[DFT (r2SCAN)] MnAgAuZn (F4̄3m, cubic): heat of formation = -0.16 eV atom⁻¹
[r2SCAN+U] RaSrCrAmO6 (C2/c): heat of formation = -2.83 eV atom⁻¹